compound	symmetry	system	theory	remark	E_form [eV per atom]
orthorhombic Ta₆Mo₂W₃Co	Immm	-	DFT (PBEsol)	-	-0.12
tetragonal Sc₃Ni₂Ga	P4/mmm	-	PET-OMat-S (machine-learned potential)	-	-0.54
monoclinic Ta₇VCr₂Rh₂	Cm	-	hybrid DFT (HSE06)	-	-0.11
monoclinic InTeS	P2₁/c	-	PBEsol+D3(BJ)	doubtful: it includes the strain energy of another functional's geometry	-0.38
tetragonal RbSrCl₃	P4/mbm	-	TPSS	-	-2.34
monoclinic Ca₂Li₈AsP₃	Pm	-	optB88-vdW	doubtful: it includes the strain energy of another functional's geometry	-0.94
hexagonal VSn	P6/mmm	-	PET-OMat-S (machine-learned potential)	-	-0.08
monoclinic Te₂SeSO₈	Cm	-	SevenNet-0 (machine-learned potential)	-	-1.02
monoclinic ZrV₂SnSe₈	C2	2D slab, 1 layer	DFT (r2SCAN)	doubtful: it includes the strain energy of another functional's geometry	-0.83
orthorhombic HfSnGe₂O₈	Cmmm	-	hybrid DFT (HSE06)	-	-2.09
monoclinic VW₃Rh₈	C2/m	-	SOGGA11	doubtful: it includes the strain energy of another functional's geometry	-0.23
Ag5AuSn4Sb4	P-1	-	DFT (PBEsol)	-	0.01
MgZn7SSe7	Cm	-	DFT (r2SCAN)	-	-0.93
monoclinic Ca₄FeMn₂C₅	C2/m	-	DFT (PBEsol)	-	0.05
monoclinic Zn₂AlInN₂O₂	Pc	-	DFT (PBEsol)	-	-1.12
monoclinic Ga₅Al₇	C2/m	-	DFT (r2SCAN)	-	0.09
orthorhombic GdY₂Zn₆Al₆	Fmmm	-	hybrid DFT (HSE06)	-	-0.44
tetragonal Ba₃IrO₇	P4/mbm	-	DFT-LDA	doubtful: it includes the strain energy of another functional's geometry	-2.27
hexagonal SnGe	P6₃/mmc	-	r2SCAN+SOC	doubtful: it includes the strain energy of another functional's geometry	0.04
monoclinic RhSb₃Se₄S₄	C2/m	-	HSE06+D3(BJ)	doubtful: it includes the strain energy of another functional's geometry	-0.31
orthorhombic NbCrMo	Imma	-	DFT (PBEsol)	-	0.06
orthorhombic Ba₃Cu₂O₅	Immm	-	WC	doubtful: it includes the strain energy of another functional's geometry	-1.98
hexagonal HfPdNiAl	P6̄m2	-	PET-OMat-S (machine-learned potential)	-	-0.72
Pt2ZnGe2	P-3m1	-	PET-OMAD-S (machine-learned potential)	-	-0.37
MnFe3Co10	Pm	-	DFT (r2SCAN)	doubtful	0.02
cubic W₆PdIr	Pm3̄	-	LAK	-	0.15
orthorhombic Ti₂TaSi₆	C222	-	PET-OMAD-S (machine-learned potential)	-	-0.64
Te4As3PS2	Cm	-	DFT-LDA	-	-0.07
orthorhombic TaW₃Mo₄Ru₄Pt₄	Immm	-	r2SCAN+SOC	doubtful: it includes the strain energy of another functional's geometry	-0.23
orthorhombic Ni₈InAu₃Zn₄	Immm	-	DFT (PBEsol)	-	-0.14
orthorhombic Pb₈Mg₂Te₅SSe₄	Amm2	-	PET-OMat-S (machine-learned potential)	-	-0.54
VPd6Cu2	C2/m	-	hybrid DFT (HSE06)	doubtful: it includes the strain energy of another functional's geometry	-0.20